[PBE0] rutile MnF2: maximum phonon frequency at Γ with the non-analytical term correction = 486 cm^-1
[HSE06] B1 PbS: maximum phonon frequency at Γ with the non-analytical term correction = 227 cm^-1, LO phonon frequency at Γ = 227 cm^-1; vs measured: zone-centre LO phonon = 212 cm⁻¹ (single crystal, 298 K, infrared reflectivity oscillator fit)